Calculated properties

crystal, space group, system, functional, E_surf [J/m2]
half-Heusler ScPtSb, F-43m, (210) surface, r²SCAN+rVV10, 1.7